According to r2SCAN, a tetragonal Pd₅SnP(001) slab (space group P4/mmm, No. 123) (outermost layer 2 Pd, subsurface P) has a workfunction of 4.92 eV.

At the r2SCAN level, a perovskite-type CeRh₃B(100) slab (outermost layer Rh₂B, subsurface CeRh) shows a workfunction of 5.31 eV.

According to r2SCAN, a cubic copper(II) aluminate(111) slab (space group Fd3̄m, No. 227) (outermost layer a half layer of O, subsurface Cu) has a workfunction of 6.96 eV.

According to r²SCAN+rVV10, the (013) surface of Y3C (space group Immm) (ending in half a plane of Y over half a plane of Y, half a plane of C, half a plane of Y, half a plane of Y and Y) has a workfunction of 2.97 eV.

At the r2SCAN level, an orthorhombic TmNiGa₂(001) slab (space group Cmcm, No. 63) (outermost layer Ga, subsurface TmNi) shows a workfunction of 4.31 eV.

At the r2SCAN level, a rhombohedral molybdenum triboride(0001) slab (space group R3̄m, No. 166) (outermost layer a half layer of Mo, subsurface 3 B) shows a workfunction of 2.60 eV.

According to r2SCAN, an orthorhombic BaFeN₂(010) slab (space group Cmce, No. 64) (outermost layer Fe, subsurface 2 N) has a workfunction of 3.93 eV.

At the r2SCAN level, a tetragonal La₂IrPd₃Ga₄(001) slab (space group P4̄m2, No. 115) (outermost layer La, subsurface Ga) shows a workfunction of 2.03 eV.